Simulation summary

Calculations on BeCdGe2As4 [I-4] with DFT-HSE06 yield a total magnetic moment per atom of 0.00 μB per atom.

With DFT-r2SCAN, we obtain for CaCo₂Ge₂ [I4/mmm, no. 139] a total magnetic moment per atom of 0.00 μB per atom.

With DFT-r2SCAN, we obtain for ScHf₃Zr₂ [P6̄2m, no. 189] a total magnetic moment per atom of 0.00 μB per atom.

Calculations on InGa₂Sb₃ [Cc, no. 9] with r2SCAN+rVV10 yield a total magnetic moment per atom of 0.00 μB per atom.

Calculations on ScIr₃B₂ [P6/mmm, no. 191] with DFT-r2SCAN (remark: the magnetic order is undecided) yield a total magnetic moment per atom of 0.00 μB per atom.

With DFT-HSE06, we obtain for barium lutetium tantalate [Fm3̄m, no. 225] a total magnetic moment per atom of 0.00 μB per atom.

With DFT-r2SCAN, we obtain for ordered BeSnAs₁.₅P₀.₅ [C2, no. 5] a total magnetic moment per atom of 0.00 μB per atom.

Calculations on CaTi(BO₃)₂ [R3̄, no. 148] with DFT-r2SCAN yield a total magnetic moment per atom of 0.00 μB per atom.

Calculations on Gd₂Ni₂O₅ [P4/mmm, no. 123] with DFT-r2SCAN (remark: the magnetic order is undecided) yield a total magnetic moment per atom of 0.00 μB per atom.

With DFT-r2SCAN, we obtain for W3Si4 [I4/mmm] a total magnetic moment per atom of 0.00 μB per atom.

Calculations on Pr₅Si₄ [P4₁2₁2, no. 92] (no spin) with DFT-r2SCAN (remark: 4f moments left out) yield a total magnetic moment per atom of 0.00 μB per atom.

Calculations on MgHg₂Te₃ [Cc, no. 9] with DFT-r2SCAN yield a total magnetic moment per atom of 0.00 μB per atom.

Calculations on CaLaFeMoO₆ [Pc, no. 7] with r2SCANh yield a total magnetic moment per atom of 0.30 μB per atom.

With DFT-PBEsol, we obtain for Sr3In [P63/m] a total magnetic moment per atom of 0.00 μB per atom.

Calculations on Ca₄S₃ [Pm3̄m, no. 221] with rev-vdW-DF2 yield a total magnetic moment per atom of 0.00 μB per atom.

Calculations on Sc3Se3S [Pm-3m] with r2SCAN+rVV10 yield a total magnetic moment per atom of 0.00 μB per atom.

Calculations on AcIn4 [Imma] with r2SCAN+rVV10 yield a total magnetic moment per atom of 0.00 μB per atom.

With DFT-r2SCAN, we obtain for BaMgGe [P4/nmm, no. 129] a total magnetic moment per atom of 0.00 μB per atom.

With DFT-r2SCAN, we obtain for Ta₂GaSb₃ [P4̄m2, no. 115] a total magnetic moment per atom of 0.00 μB per atom.

With HSE06+D3, we obtain for AuSCl [P2₁/c, no. 14] a total magnetic moment per atom of 0.00 μB per atom.

Calculations on Sr₃Pd₃Cd [Cmcm, no. 63] with DFT-r2SCAN yield a total magnetic moment per atom of 0.00 μB per atom.

With DFT-r2SCAN, we obtain for LiAlTiO4 [Imma] a total magnetic moment per atom of 0.00 μB per atom.

With DFT-r2SCAN, we obtain for Ti2InN [P63/mmc] a total magnetic moment per atom of 0.00 μB per atom.

Calculations on Fe2CuGe2 [Pnma] with DFT-r2SCAN yield a total magnetic moment per atom of 0.00 μB per atom.

Calculations on ordered PbZr₀.₄Ti₀.₆O₃ [Cmm2, no. 35] with DFT-r2SCAN yield a total magnetic moment per atom of 0.00 μB per atom.

With DFT-r2SCAN, we obtain for Ti₂Ni₃Si [P6₃/mmc, no. 194] a total magnetic moment per atom of 0.27 μB per atom.

With DFT-r2SCAN, we obtain for ordered HgGeAs₀.₅P₁.₅ [C2, no. 5] a total magnetic moment per atom of 0.00 μB per atom.

With DFT-r2SCAN, we obtain for Na₂[B(OH)₄]Cl [P4/nmm, no. 129] a total magnetic moment per atom of 0.00 μB per atom.

With DFT-r2SCAN, we obtain for IrGa2Si2 [C2/m] a total magnetic moment per atom of 0.00 μB per atom.

Calculations on CuBSeS [Cc, no. 9] with r2SCAN+rVV10 yield a total magnetic moment per atom of 0.00 μB per atom.

Calculations on Ba₂Cu₆P₅ [I4/mmm, no. 139] with r2SCAN+rVV10 yield a total magnetic moment per atom of 0.00 μB per atom.

With r2SCAN+rVV10, we obtain for LiBa₂Pd [R3m, no. 160] (remark: the magnetic order is undecided) a total magnetic moment per atom of 0.04 μB per atom.